DFT results

* Zr6In2N [Fm-3m]: GGA-PBEsol ν (Hill average) 0.402
* Sn2Pb3Se2Te3 [R3m, #160]: HSE computed band gap Eg 0.6 eV
* Cr2V [Fd-3m, #227], in the NbCr2 lattice: r²SCAN total magnetic moment per atom 0.1 Bohr magnetons per atom
* V2ZrC2 [R-3m, #166]: OFR2 near-Fermi-level density of states (DOS, window half-width ≈ 0.2 eV) 0.407 states/eV per atom